Simulation summary

Sr2ScIrO6 (C2/m), (20-1) surface, ending in half a plane of Sc over 2 O by r2SCAN => surface energy per unit area 1.7 J m⁻²
Ba₃Si₆O₉N₄(101̄0) surface (#143), Si termination above N, from the bulk band edges by r2SCAN => electron affinity χ 0.8 eV
GaLiSi₂O₆ clinopyroxene(100) surface (#15), O termination above O and Si, from the bulk band edges by r2SCAN => electron affinity χ 3.9 eV
SnSr₂S₄ (#40), N_S, Wyckoff site 4b, x = 0.25, y = 0.07, z = 0.81, growth conditions minimizing the defect formation energy by r2SCAN+rVV10 with HSE06 band edges => formation energy for EF in the middle of the band gap 3.24 eV